DFT results

When substitutional chlorine on the carbon site paired with substitutional gallium on the silicon site in 4H-silicon carbide in P6_3mc, no. 186 (in its lowest form at each charge) is calculated with HSE06 (remark: not checked against measurements), the defect level E(+1/0) − Ev, hydrostatic strain with ΔV/V₀ = -1.5% is 2.457 eV, the defect level E(+1/0) − Ev, hydrostatic strain with ΔV/V₀ = +1.5% is 2.422 eV, the defect level E(+1/0) − Ev, (001) biaxial strain of -2% is 2.414 eV, the defect level E(+1/0) − Ev, (001) biaxial strain of +2% is 2.266 eV, the Fermi level above EV at which the stable charge state changes between +1 and 0, for the lowest-energy defect orientation at -1% strain under uniaxial stress along [100] is 2.368 eV and the Fermi level above EV at which the stable charge state changes between +1 and 0, for the lowest-energy defect orientation at +1% strain under uniaxial stress along [100] is 2.379 eV. We ran HSE06 on Hf on Al's site next to Hf on Al's site in α-Al2O3 in R-3c (in its lowest form at each charge) (remark: the spin is unsure; the supercell may bias an open shell's anisotropy; its two charges lie on unlike sites or axes; not checked against measurements) and found that its defect level E(+1/0) − Ev, hydrostatic strain with ΔV/V₀ = -1.5% is 6.154 eV, its defect level E(+1/0) − Ev, hydrostatic strain with ΔV/V₀ = +1.5% is 6.052 eV, its defect level E(+1/0) − Ev, (001) biaxial strain of -2% is 5.821 eV, its defect level E(+1/0) − Ev, (001) biaxial strain of +2% is 6.134 eV, its Fermi level above EV at which the stable charge state changes between +1 and 0, for the lowest-energy defect orientation at -1% strain under uniaxial stress along [100] is 6.033 eV and its Fermi level above EV at which the stable charge state changes between +1 and 0, for the lowest-energy defect orientation at +1% strain under uniaxial stress along [100] is 6.065 eV.